tetragonal Sr2Pd4AgSn3 [P-4m2] by r²SCAN -> Sn 5p orbital occupancy per atom 3.0, mean energy of the filled tin 5p states measured from the Fermi level -2.68 eV
half-Heusler TiCoAs [F-43m] by r²SCAN -> Ti 3d orbital occupancy per atom 2.9, DOS-weighted average of E − E_VBM over occupied Ti 3d states -1.63 eV, Co 3d orbital occupancy per atom 8.0, DOS-weighted average of E − E_VBM over occupied Co 3d states -1.45 eV, As 4s orbital occupancy per atom 1.6, DOS-weighted average of E − E_VBM over occupied As 4s states -11.51 eV
tetragonal La2BiN [P4/nmm] by r2SCAN+rVV10 -> La 5d orbital occupancy per atom 1.6, mean energy of the filled lanthanum 5d states measured from the Fermi level -2.25 eV, La 4f orbital occupancy per atom 0.2, mean energy of the filled lanthanum 4f states measured from the Fermi level -1.72 eV, Bi 6s orbital occupancy per atom 1.6, mean energy of the filled bismuth 6s states measured from the Fermi level -10.04 eV
rhombohedral CoMn4O8 [R-3m] by r2SCAN+U -> Co 3d orbital occupancy per atom 7.2, DOS-weighted average of E − E_VBM over occupied Co 3d states -2.61 eV, Mn 3d orbital occupancy per atom 4.9, DOS-weighted average of E − E_VBM over occupied Mn 3d states -4.22 eV, O 2p orbital occupancy per atom 5.0, DOS-weighted average of E − E_VBM over occupied O 2p states -3.90 eV
rhombohedral BaF3 [R-3m] by r²SCAN -> Ba 5p orbital occupancy per atom 5.9, DOS-weighted average of E − E_VBM over occupied Ba 5p states -8.08 eV, F 2p orbital occupancy per atom 5.6, DOS-weighted average of E − E_VBM over occupied F 2p states -1.04 eV
tetragonal ordered SrIn0.8Ga0.2 [P4/mmm] by r²SCAN -> In 5s orbital occupancy per atom 1.6, mean energy of the filled indium 5s states measured from the Fermi level -5.17 eV, In 5p orbital occupancy per atom 2.6, mean energy of the filled indium 5p states measured from the Fermi level -1.22 eV, Ga 4s orbital occupancy per atom 1.7, mean energy of the filled gallium 4s states measured from the Fermi level -5.68 eV
tetragonal SrCuGa3 [I4mm] by r²SCAN -> Cu 3d orbital occupancy per atom 9.7, mean energy of the filled copper 3d states measured from the Fermi level -3.29 eV, Ga 4s orbital occupancy per atom 1.2, mean energy of the filled gallium 4s states measured from the Fermi level -6.11 eV, Ga 4p orbital occupancy per atom 2.4, mean energy of the filled gallium 4p states measured from the Fermi level -2.91 eV
triclinic Zn3(AsO4)2·4H2O [P-1] by r²SCAN -> Zn 3d orbital occupancy per atom 9.9, DOS-weighted average of E − E_VBM over occupied Zn 3d states -3.70 eV, H 1s orbital occupancy per atom 0.4, DOS-weighted average of E − E_VBM over occupied H 1s states -6.81 eV, As 4s orbital occupancy per atom 0.5, DOS-weighted average of E − E_VBM over occupied As 4s states -8.39 eV
orthorhombic Ca3ZnO4 [Pmn2_1] by r²SCAN -> Zn 3d orbital occupancy per atom 10, DOS-weighted average of E − E_VBM over occupied Zn 3d states -4.50 eV, O 2p orbital occupancy per atom 5.4, DOS-weighted average of E − E_VBM over occupied O 2p states -1.45 eV
CaSnF6 [R-3] by r²SCAN -> Sn 5s orbital occupancy per atom 0.5, DOS-weighted average of E − E_VBM over occupied Sn 5s states -4.89 eV, Sn 5p orbital occupancy per atom 0.6, DOS-weighted average of E − E_VBM over occupied Sn 5p states -2.55 eV, F 2p orbital occupancy per atom 5.7, DOS-weighted average of E − E_VBM over occupied F 2p states -0.96 eV
CsGaBr4 [Pnma] by r2SCAN+rVV10 -> Cs 5p orbital occupancy per atom 6.0, DOS-weighted average of E − E_VBM over occupied Cs 5p states -6.37 eV, Ga 4s orbital occupancy per atom 0.9, DOS-weighted average of E − E_VBM over occupied Ga 4s states -6.87 eV, Ga 4p orbital occupancy per atom 1.6, Br 4p orbital occupancy per atom 5.4
Sr6La2Al5Ta3O24 [R-3m] by r²SCAN -> La 5d orbital occupancy per atom 1.1, DOS-weighted average of E − E_VBM over occupied La 5d states -2.52 eV, La 4f orbital occupancy per atom 0.2, DOS-weighted average of E − E_VBM over occupied La 4f states -1.53 eV, Al 3p orbital occupancy per atom 0.6, DOS-weighted average of E − E_VBM over occupied Al 3p states -4.11 eV
trigonal RbLu(SeO4)2 [P-3] by r²SCAN -> Rb 4p orbital occupancy per atom 6.0, DOS-weighted average of E − E_VBM over occupied Rb 4p states -7.78 eV, Lu 5d orbital occupancy per atom 1.2, DOS-weighted average of E − E_VBM over occupied Lu 5d states -3.20 eV, Lu 4f orbital occupancy per atom 14, DOS-weighted average of E − E_VBM over occupied Lu 4f states -1.46 eV
monoclinic C10H19Cl2N5O2 [P2_1] by r2SCAN+rVV10 -> N 2p orbital occupancy per atom 3.7, DOS-weighted average of E − E_VBM over occupied N 2p states -6.02 eV, Cl 3p orbital occupancy per atom 5.7, DOS-weighted average of E − E_VBM over occupied Cl 3p states -0.71 eV
Y5Sc4In4 [I4/m] by r²SCAN -> Y 4d orbital occupancy per atom 1.9, mean energy of the filled yttrium 4d states measured from the Fermi level -1.42 eV, Sc 3d orbital occupancy per atom 1.8, mean energy of the filled scandium 3d states measured from the Fermi level -0.94 eV, In 5s orbital occupancy per atom 1.2, mean energy of the filled indium 5s states measured from the Fermi level -5.81 eV
monoclinic Mg3Cu4Al2 [C2/m] by r²SCAN -> Cu 3d orbital occupancy per atom 9.8, mean energy of the filled copper 3d states measured from the Fermi level -3.56 eV, Al 3p orbital occupancy per atom 3.2, mean energy of the filled aluminum 3p states measured from the Fermi level -3.08 eV